Within WC, the (11-20) facet of trigonal Na2Nb2Se3S (space group No. 156) (8.7 Å thick layer) is found to have a CBM depth below vacuum of 4.0 eV.

Within PBEsol, neutral V_Sc in orthorhombic ScGa2AlN4 (space group No. 65) (32-site supercell, all Δμ = 0 relative to the elemental phases) is found to have a defect formation energy of 8.5 eV.